Computed values

compound & symmetry & case & theory & remark & result & observed \\
\hline
CuFr$_{2}$Cl$_{5}$ & P4/mmm, tetragonal & - & DFT-HSE06 & doubtful: the k-mesh, or the interpolation on it, may be too coarse & net spin moment 0.19 μ_B/atom & - \\
PbSnBa$_{2}$O$_{6}$ & P4/mmm, tetragonal & - & SOGGA & - & calculated bandgap 0.00 eV & - \\
CI4 & Cmc21 & - & HSE06+D3 & - & density ρ 3.965 g/cm3; average nearest-neighbor distance ⟨d$_{NN}$⟩ 2.149 Å; length of lattice vector a 11.54 Å; lattice constant b 11.37 Å; length of lattice vector c 6.631 Å; average distance from the I site to its first coordination shell 2.150 Å & CI4 (phase not stated): density 4.34 g/cm³ \\
CdAuSb & P63mc & on the lattice of MgAuSb & MACE-MPA-0 (machine-learned potential) & - & bulk modulus B 73 GPa & - \\
Ni$_{6}$Pt$_{6}$PdCo & Cm, monoclinic & - & DFT-r2SCAN & - & V/N 13.3 Å^3/atom & - \\
GaIn$_{2}$La$_{3}$ & P$\bar{3}$m1, trigonal & - & DFT-PBEsol & - & enthalpy of formation -0.53 eV atom⁻¹ & - \\
GeSiO$_{4}$ & I4$_{1}$md, tetragonal & biaxially strained by +3% in the (001) plane & BEEF-vdW & - & strain energy 14.94 meV atom⁻¹; avg. in-plane stress (+ = tension) 8.603 GPa & - \\
NaFeHfTe4 & Cm & - & DFT-PBEsol & - & net spin moment 0.07 μ_B/atom & - \\
IrTeF & P3m1, trigonal & - & PET-MAD-S 1.6+D3(BJ) (machine-learned potential) & - & elastic constant C$_{44}$ 22.14 GPa; Poisson's ratio ν$_{H}$ in the Hill approximation 0.319 & - \\
C$_{10}$H$_{10}$O$_{4}$Te$_{2}$ & P$\bar{1}$, triclinic & at 1 gigapascals & r2SCAN+D3(BJ) & - & harmonic mean of the directional hole effective masses 1.022 mₑ & - \\
MgB$_{2}$GeN$_{4}$ & I$\bar{4}$2m, tetragonal & - & mBJ & - & harmonic mean of the directional hole effective masses 0.818 mₑ & - \\
LaPbPSe & R3m, rhombohedral & - & DFT-PBEsol & - & V/N 27.9 Å^3/atom & - \\
NiMn$_{4}$Ta$_{5}$ & P4/mmm, tetragonal & at 16 gigapascals & DFT-r2SCAN & - & V/N 13.4 Å^3/atom & - \\
SmFe2C2 & I4/mmm & - & v2-sregTM & - & net spin moment 1.03 μ_B/atom & - \\
orthorhombic TaLaO$_{4}$ & - & - & DFT-r2SCAN & - & first-shell Ta bond distance (max.) 2.093 Å & - \\
InFeHf$_{2}$ & P4/mmm, tetragonal & - & DFT-PBEsol & - & average DOS within approximately ±0.2 eV of the Fermi level 0.719 states/eV per atom; average v$_{F}$ 3.232 10⁵ m/s; spin polarization near the Fermi level 24.71 %; largest single-site spin moment (m$_{max}$) 0.943 μ_B & - \\
AuUP$_{2}$ & I4/mmm, tetragonal & - & HISS & - & average DOS within approximately ±0.2 eV of the Fermi level 0.203 states/eV per atom; spin polarization near the Fermi level 9.06 % & - \\
Ga$_{2}$Ni$_{4}$CdMg & Cmmm, orthorhombic & - & DFT-r2SCAN & - & density ρ 8.202 g/cm3; average nearest-neighbor distance ⟨d$_{NN}$⟩ 2.550 Å; length of lattice vector a 5.861 Å; lattice constant b 5.863 Å; length of lattice vector c 6.021 Å; mean Ni-site bond distance (CN = 12) 2.685 Å & - \\
AsAt3 & R-3 & - & HSE06+D3(BJ) & - & calculated bandgap 2.00 eV & - \\
Zn$_{3}$Hg$_{2}$SnSe$_{6}$ & C2, monoclinic & - & DFT-r2SCAN & - & average DOS within approximately ±0.4 eV of the Fermi level 0.151 states/eV per atom & - \\
LiNbIrAl & F-43m & - & DFT-HSE06 & - & calculated bandgap 0.67 eV & - \\
Ga$_{2}$Al$_{2}$In$_{3}$Sb$_{2}$As$_{5}$ & Cm, monoclinic & - & AK13 & - & electron band mass 0.08 mₑ & - \\
C$_{3}$H$_{6}$N$_{8}$O & P2$_{1}$/c, monoclinic & at 4 gigapascals & DFT (LDA) & - & calculated bandgap 2.81 eV & - \\
Ge2Si7C3 & Cm & - & PET-MAD-S 1.6 (machine-learned potential) & without LO-TO splitting & maximum zone-center phonon frequency (no LO-TO splitting) 775 1/cm & - \\
Li$_{2}$MgSiS$_{2}$Se$_{2}$ & Pm, monoclinic & ordered, space group Pm, 58% unlike pairs & DFT-PBEsol & - & V/N 21.5 Å^3/atom & - \\
Pb$_{6}$SSe$_{4}$Te & P3m1, trigonal & biaxially strained by -2.4% in the (0001) plane & SevenNet-0 (machine-learned potential) & - & V/N 29.8 Å^3/atom & - \\
Ga$_{3}$Ti & Pm$\bar{3}$m, cubic & lattice fixed to that of TiAl$_{3}$ & HSE03 & - & bulk modulus B 105 GPa & - \\
Cd$_{3}$MgSeTe$_{3}$ & P3m1, trigonal & - & DFT (LDA) & - & enthalpy of formation -0.50 eV atom⁻¹ & - \\
Pd$_{3}$TaSi$_{5}$ & Imm2, orthorhombic & - & DFT-PBEsol & - & V/N 16.4 Å^3/atom & - \\
delafossite CuGaO2 & R-3m & +2.25% shear strain between [1-100] and [0001] & SOGGA11 & - & strain energy 0.668 meV atom⁻¹; shear stress 0.776 GPa & - \\
Co$_{4}$As$_{4}$Te$_{3}$Se & R3, rhombohedral & - & B3PW91 & - & calculated bandgap 1.37 eV & - \\
Ge4P5N3 & R3 & - & DFT-PBEsol & - & V/N 13.9 Å^3/atom & - \\